Computed values

1. HfZrO<sub>4</sub> in Pc, W-Y pair (W<sub>Hf</sub>–Y<sub>Zr</sub>), polar orthorhombic phase, Hf and Zr in alternate (001) planes, charge -1, spin 1, about C1 symmetry, nucleus: Y with 8 O at 2.18 to 3.06 Å, part of the defect, 3.74 Å from the atom with the most spin: DD-PBE0 on HSE06 geometries (remark: hardly checked against measurements for such a metal; the isotropic part lacks core polarization) isotropic hyperfine constant a of yttrium-89 -0.24 MHz, anisotropic ⁸⁹Y hyperfine parameter b (A∥ = a + 2b) -0.10 MHz
2. monoclinic HfO2 in P21/c, Sn on Hf's site next to Y on Hf's site, charge +1, spin 1, about C1 symmetry, nucleus: Y with 7 O at 2.20 to 2.38 Å, part of the defect, 2.25 Å from the atom with the most spin: PBEsol on HSE06 geometries (remark: the isotropic part lacks core polarization) isotropic hyperfine constant a of yttrium-89 -2.36 MHz, anisotropic ⁸⁹Y hyperfine parameter b (A∥ = a + 2b) -1.55 MHz
3. cubic Y<sub>2</sub>O<sub>3</sub> in Ia-3, Cl substituting for O (Cl<sub>O</sub>), charge 0, spin 1/2, about C1 symmetry, nucleus: Y with 5 O at 2.18 to 2.44 Å and 1 Cl at 2.64 Å, with the most spin: PBEsol on HSE06 geometries (remark: hardly checked against measurements for such a metal; the orbital term is left out, and may be large; the isotropic part lacks core polarization) isotropic hyperfine constant a of yttrium-89 -85.3 MHz, anisotropic ⁸⁹Y hyperfine parameter b (A∥ = a + 2b) -4.50 MHz
4. zircon-type ZrSiO<sub>4</sub>, N-Y pair (N<sub>O</sub>–Y<sub>Zr</sub>), charge 0, spin 1, about Cs symmetry, nucleus: Y with 7 O at 2.20 to 2.38 Å and 1 N at 2.69 Å, part of the defect, 2.69 Å from the atom with the most spin: r2SCAN on HSE06 geometries (remark: the isotropic part lacks core polarization) isotropic hyperfine constant a of yttrium-89 1.22 MHz, anisotropic ⁸⁹Y hyperfine parameter b (A∥ = a + 2b) -1.26 MHz
5. w-AlN, Hf-Y pair (Hf<sub>Al</sub>–Y<sub>Al</sub>), charge -1, spin 1, about Cs symmetry, nucleus: Y with 5 N at 2.18 to 2.97 Å, part of the defect, 2.92 Å from the atom with the most spin: DFT-HSE06 (remark: hardly checked against measurements for such a metal; the orbital term is left out, and may be large; the isotropic part lacks core polarization) isotropic hyperfine constant a of yttrium-89 -16.7 MHz, anisotropic ⁸⁹Y hyperfine parameter b (A∥ = a + 2b) -3.48 MHz
6. hafnon (HfSiO<sub>4</sub>), Y-H pair (Y<sub>Hf</sub>–H<sub>i</sub>), charge +1, spin 1/2, about C1 symmetry, nucleus: Y with 8 O at 2.14 to 2.63 Å and 1 H at 2.62 Å, part of the defect, 2.63 Å from the atom with the most spin: r2SCAN on HSE06 geometries (remark: the isotropic part lacks core polarization) isotropic hyperfine constant a of yttrium-89 2.62 MHz, anisotropic ⁸⁹Y hyperfine parameter b (A∥ = a + 2b) -1.03 MHz